First-principles data

tetragonal ordered Sc0.8Ga0.2N in I4/m was studied in DFT (PBEsol), where its formation energy equals -1.67 eV/atom.
orthorhombic ordered Sn0.5Ge0.125Si0.375 in Pmm2 (biaxial ε∥ = -2.4%, (010) plane) was studied in rSCAN, where its energy difference ΔE with respect to the unstrained lattice equals 13.48 meV per atom and its mean in-plane stress σ∥ (positive = tensile) equals -3.270 GPa.